Calculated properties

With MS2, we obtain for ZnMgS$_2$ in Pmc2$_1$ (uniaxially strained by -1.2% along [010]) a reciprocal of the direction-averaged inverse hole effective mass of 0.750 mₑ.

With PBEsol+D3, we obtain for O2ClF in Cc a reciprocal of the direction-averaged inverse hole effective mass of 3.209 mₑ, a G$_{Hill}$ of 7.87 GPa, an isotropic Young's modulus in the Voigt–Reuss–Hill (VRH) scheme of 20.19 GPa and a ν$_{VRH}$ of 0.284.